Compound	Symmetry	Functional	Density ρ [g/cm^3]	Formation energy with respect to competing phases [meV atom⁻¹]	Cohesive energy per atom [eV/atom]	Fermi-level density of states [per eV per atom]
Rh3CuH	P-3m1	r2SCAN	11.12	79	4.44	1.06